Computed values

formula	symmetry	case	method	remark	result
(100)-oriented Cs3H2F surface	I4/mmm	4.3 Å slab	HSE06	-	calculated band-gap energy 3.09 eV
Mg2STe	P3m1	-	PBEsol	-	B_0 44 GPa
Nowotny–Juza LiMgAs	-	-	PET-OMAD-S (machine-learned potential)	-	polycrystalline P-wave velocity 5.648 km/s; v_t (polycrystal) 3.347 km/s; elastic Debye temperature θ_D 410.7 K
TaV5W6 intermetallic	Immm	(001)-oriented surface, 6.5 Å slab	HSE06	-	average DOS within approximately ±0.2 eV of the Fermi level 0.788 states/eV per atom
Pd7BiTe2 (palladium bismuth telluride)	I4/mmm	(100)-oriented surface, 4.3 Å slab	HSE06	-	calculated band-gap energy 0.00 eV
Ba6AlGa3Ge2Si2	P1	-	MACE-MPA-0 (machine-learned potential)	-	E_form -0.49 eV per atom
(010)-oriented IrAsTe surface	P2_1/c	12.3 Å slab	HSE06	doubtful: it includes the strain energy of another functional's geometry	surface formation energy 1.36 J/m²
Ti3Cu	Pm-3m	V substituting for Ti, 1 in 24	r2SCAN	-	average DOS within approximately ±0.4 eV of the Fermi level 1.364 states/eV per atom
MgNi2In4 intermetallic	R-3m	(10-11)-oriented surface, 11.1 Å slab	HSE12s	-	average DOS within approximately ±0.2 eV of the Fermi level 0.437 states/eV per atom
Ti3Se4 (titanium selenide)	C2/m	(110)-oriented surface, 10.0 Å slab	optB88-vdW	-	average DOS within approximately ±0.2 eV of the Fermi level 0.719 states/eV per atom
Mg6S5Se	C2/m	substitutional As impurity at the Se site, substituted fraction x = 1/6	r2SCAN+D4	-	total spin moment m_s of the cell 1 μB; maximum local spin moment 0.428 μB
(11-20)-oriented Mg2Ti4CN surface	P-3m1	6.1 Å slab	r2SCAN	-	WF 3.32 eV